First-principles data

| formula | symmetry | case | method | remark | result |
|---|---|---|---|---|---|
| W<sub>2</sub>VSi<sub>6</sub> | C222 | - | PBEsol | without LO-TO splitting | highest optical phonon frequency at Γ 452 1/cm |
| CaScCu<sub>2</sub>Ge<sub>2</sub> | P-3m1 | - | HSE06 | - | compression modulus 74 GPa |
| MgSc4Zr | P4/mmm | - | HSE12s | - | calculated band gap E<sub>g</sub> 0.0 eV |
| MgAgCl<sub>3</sub> | P-31m | - | r2SCAN | - | a-axis lattice constant 6.623 angstrom; lattice parameter c 6.102 angstrom; density 3.418 g/cm^3; mean distance to the closest neighbouring atom 2.500 angstrom; minimum first-shell distance around Cl 2.494 angstrom; longest Cl bond length in the first coordination shell 2.521 angstrom |
| CsRb<sub>2</sub>TaTe<sub>4</sub> | I-42m | - | PBEsol | - | m<sub>h</sub>* (harmonic average over directions) 0.796 m_0; C11 25.82 GPa; C12 4.20 GPa; C13 3.95 GPa; C33 26.95 GPa |
| Gd3ScO | Pm-3m | +1.2% biaxial strain in the (001) plane | PBEsol | not the ground state | magnetic moment 4.3 Bohr magnetons per atom |
| ZrTiZn | I4mm | - | HSE06 | doubtful: it includes the strain energy of another functional's geometry | enthalpy of formation -0.2 eV/atom |
| Ta3AuZn2 | P4/mmm | - | PET-OMat-S (machine-learned potential) | - | mean atomic volume 17 Å³/atom |
| ZrCu2Ge2 | I4/mmm | - | HSE06 | - | mean atomic volume 16 Å³/atom |
| Sc<sub>3</sub>Co<sub>2</sub>Pd | P4/mmm | - | HSE12 | - | density of states N(E) averaged over approximately E<sub>F</sub> ± 0.4 eV 0.334 states/eV per atom; spin polarization P close to the Fermi level 35.82 %; largest atomic spin magnetic moment 1.629 Bohr magnetons |
| spinel magnesium orthogermanate | - | +2% biaxial strain in the (001) plane | r2SCAN | - | E(ε) − E(0) 7.546 meV atom⁻¹; mean in-plane normal stress in the tension-positive convention 5.848 GPa |
| ordered SrMnSn<sub>0.5</sub>Ge<sub>0.5</sub> | Imma | - | PBEsol | not the ground state | magnetic moment 1.2 Bohr magnetons per atom |